First-principles data

At the r2SCAN+rVV10 level, a free-standing (001) slab of polar orthorhombic (Pca21) ZrO$_2$ with 6 cation layers (polar axis along c, 1×2 cell, OH⁻ added to the positive face and H⁺ to the negative face, 3 of each per 53 Å² cell) (remark: not checked against measurements; includes the effect of the field from its faces' net charge) shows a surface excess energy per unit area relative to the parent crystal and gaseous H$_2$O at 0 K, averaged over both sides of 0.952 J/m² and an energy with respect to the bulk monoclinic (P21/c) phase and isolated H$_2$O at 0 K of 299.1 meV per cation.

According to r2SCAN+rVV10, a free-standing (101) slab of polar orthorhombic (Pca21) Hf$_{0.5}$Zr$_{0.5}$O$_2$ with 8 cation layers (clean slab, biaxial strain of +3%, polar axis along c, alternating Hf/Zr layers) (remark: not checked against measurements; includes the effect of the field from its faces' net charge; it may have no barrier to the lower form; only metastable) has a surface excess energy per unit area, averaged over both sides and referenced to the equally strained crystal of 1.986 J/m², a total energy referenced to the zero-strain bulk monoclinic phase (space group P21/c) of 707.7 meV per cation and an E − E$_{min}$ (E$_{min}$: lowest energy found for this film) of 15 meV per cation.

At the r2SCAN on r2SCAN+rVV10 geometries level, a free-standing (001) slab of polar orthorhombic (Pca21) HfO$_2$ with 6 cation layers (polar axis c, with 2 × (O added as a peroxide) on each face per 26 Å² cell, faces named by its polarization as cut) (remark: not checked against measurements; the film left that phase as it relaxed, and what it became depends on the search) shows a surface excess energy per unit area relative to the parent crystal and gaseous O$_2$ at 0 K, averaged over both sides of 2.018 J/m², an energy with respect to the bulk monoclinic (P21/c) phase and isolated O$_2$ at 0 K of 611.7 meV per cation and a vacuum level difference between the polar faces (positive minus negative) of 0.00 eV.